First-principles data

* alpha-aluminum(III) oxide (space group R-3c, No. 167), Ag dopant on an Al site, charge 0, spin 1, about C3 symmetry, nucleus: O with 4 Al at 1.85 to 1.97 Å, 4.73 Å from the atom with the most spin, mean of 3 alike: r2SCAN on HSE06 geometries (remark: in a test radical the isotropic part was over 25% off the all-electron value) isotropic ¹⁷O hyperfine coupling a -2.08 MHz, axial ¹⁷O hyperfine coupling b (A∥ = a + 2b) -1.25 MHz
* hafnium(IV) oxide (space group Pca2$_1$, No. 29), defect pair of a Ta dopant on a Hf site and a Sc dopant on a Hf site, charge +1, spin 1/2, about C1 symmetry, nucleus: O with 2 Hf at 2.02 to 2.12 Å and 1 Sc at 2.14 Å, 2.67 Å from the atom with the most spin: DD-PBE0 on HSE06 geometries (remark: the electron may be partly the host's own) isotropic ¹⁷O hyperfine coupling a -6.28 MHz, axial ¹⁷O hyperfine coupling b (A∥ = a + 2b) -8.34 MHz, net spin on the atom (in its Voronoi cell) 0.047 electrons
* monoclinic zirconium(IV) oxide (space group P2$_1$/c, No. 14), Ir dopant on a Zr site, charge 0, spin 1/2, about C1 symmetry, nucleus: O with 1 Ir at 1.94 Å and 2 Zr at 2.07 to 2.19 Å, 1.94 Å from the atom with the most spin: PBEsol on HSE06 geometries isotropic ¹⁷O hyperfine coupling a -6.79 MHz, axial ¹⁷O hyperfine coupling b (A∥ = a + 2b) -16.1 MHz, quadrupole coupling eQVzz/h of ¹⁷O -4.85 MHz, net spin on the atom (in its Voronoi cell) 0.104 electrons
* ordered Hf$_{0.5}$Zr$_{0.5}$O$_2$ (space group Pc, No. 7), defect pair of a Si dopant on a Hf site and a F dopant on an O site, polar orthorhombic phase, Hf and Zr in alternate (001) planes, charge 0, spin 1/2, on the O site with 2 Hf and 1 Zr at a mean 2.11 Å, about C1 symmetry, nucleus: O with 1 Hf at 2.09 Å and 2 Zr at 2.09 to 2.17 Å, 2.53 Å from the atom with the most spin: HSE06 (remark: this charge is never the stable one) isotropic ¹⁷O hyperfine coupling a -33.3 MHz, axial ¹⁷O hyperfine coupling b (A∥ = a + 2b) -4.43 MHz, quadrupole coupling eQVzz/h of ¹⁷O 1.45 MHz, field-gradient asymmetry η 0.55, net spin on the atom (in its Voronoi cell) 0.043 electrons, net s spin on the atom (in its PAW sphere) 0.004 electrons
* hafnium(IV) silicate (space group I4$_1$/amd, No. 141), defect pair of an Y dopant on a Hf site and a P dopant on a Si site, charge +1, spin 1/2, about Cs symmetry, nucleus: O with 1 Si at 1.63 Å and 2 Hf at 2.13 to 2.26 Å, 2.7 Å from the atom with the most spin, mean of 2 alike: r2SCAN on HSE06 geometries (remark: in a test radical the isotropic part was over 25% off the all-electron value) isotropic ¹⁷O hyperfine coupling a -6.76 MHz, axial ¹⁷O hyperfine coupling b (A∥ = a + 2b) -8.73 MHz
* low quartz (silicon(IV) oxide), defect pair of a Zr dopant on a Si site and a F dopant on an O site, charge 0, spin 1/2, about C1 symmetry, nucleus: O with 2 Si at 1.62 Å, 3.36 Å from the atom with the most spin: DD-PBE0 on HSE06 geometries (remark: this charge is never the stable one) isotropic ¹⁷O hyperfine coupling a -99.5 MHz, axial ¹⁷O hyperfine coupling b (A∥ = a + 2b) -4.79 MHz, quadrupole coupling eQVzz/h of ¹⁷O -5.76 MHz, net spin on the atom (in its Voronoi cell) 0.070 electrons